crystal; symmetry; system; method; remark; ⁹¹Zr anisotropic hyperfine coupling constant b (A∥ = a + 2b) [MHz]
monoclinic ZrO2; P21/c; Ag on Zr's site, charge 0, spin 1/2, about C1 symmetry, nucleus: Zr with 7 O at 2.08 to 2.18 Å, 2.08 Å from the atom with the most spin; r²SCAN on HSE06 geometries; "a lower, rearranged state exists; the isotropic part lacks core polarization; in a test radical the isotropic part was over 25% off the all-electron value"; -0.52
HZO (HfZrO4); Pc, #7; Al_Hf-N_O, polar orthorhombic phase, Hf and Zr in alternate (001) planes, charge -1, spin 1/2, on the O site with 2 Hf and 1 Zr at a mean 2.11 Å, about C1 symmetry, nucleus: Zr with 6 O at 2.01 to 2.34 Å and 1 N at 2.25 Å, 2.25 Å from the atom with the most spin; DD-PBE0 on HSE06 geometries; "this charge is never the stable one; the isotropic part lacks core polarization"; -0.99